Q: What does mBEEF give for Zr₂TiNbN₄ (space group I4/mmm, No. 139)?
A: The mean density of states in a window of roughly ±0.2 eV centred on E_F is 0.428 states/eV per atom.